amorphous TiO2 with 4.1 OH per nm², reaction O-H* + MoCl5 → O-MoCl4* + HCl at a full inhibitor layer of bis(dimethylamino)dimethylsilane (bound by SiMe2(NMe2)2 + H* → SiC4H12N* + C2H7N; 2.0 per nm²), less one molecule per cell,, 1.46 nm² cell, gas at 10 Pa / transition-state theory on optB88-vdW//r2SCAN+rVV10 (remark: not checked against measurements; one patch of a glass that a learned potential made; with estimated vibrations) / log10 of the net rate per site in s⁻¹, ignoring competing reactions (250 °C) 3.7 / log10 of the net rate per site in s⁻¹, ignoring competing reactions (400 °C) 3.6 / log10 of the net rate per site in s⁻¹, ignoring competing reactions (550 °C) 3.0
Si4O5N2 on Si(001), Si dangling bond (backed by three Si, a model of the Pb1 centre) near the interface, 1.0 Å into the Si from interface 2, total charge +1, reaction: Si-H + H on an anion → bare Si + H2 / r²SCAN (remark: one path at one site in one model; the H2 is bound to the site; only H's modes are counted; the same calculation in HSE06 missed its lab check) / zero-point correction to the forward barrier (with hydrogen) -0.105 eV / zero-point correction to the forward barrier (with deuterium) -0.074 eV / zero-point correction to the reverse barrier (with hydrogen) -0.013 eV / zero-point correction to the reverse barrier (with deuterium) -0.009 eV / zero-point correction to the reaction energy (with hydrogen) -0.092 eV / zero-point correction to the reaction energy (with deuterium) -0.065 eV
amorphous-phase InGaZnO4, O atom (bonded to 2 In and 2 Ga at 1.87 to 2.26 Å), quenched, defect-free, sample ID 8 / HSE06 on r2SCAN geometries (remark: such values missed their lab check; a learned potential made the glass) / quadrupole coupling C_Q of ¹⁷O 1.89 MHz
alpha-quartz silicon(IV) oxide, germanium atom occupying a silicon lattice site adjacent to a carbon atom occupying a silicon lattice site (GeSi–CSi), charge +1, spin 1/2, about C1 symmetry, nucleus: Si with 4 O at 1.61 Å, 4.12 Å from the atom with the most spin / DD-PBE0 on HSE06 geometries (remark: the isotropic part lacks core polarization) / isotropic ²⁹Si hyperfine coupling a -0.61 MHz / axial ²⁹Si hyperfine coupling b (A∥ = a + 2b) -0.31 MHz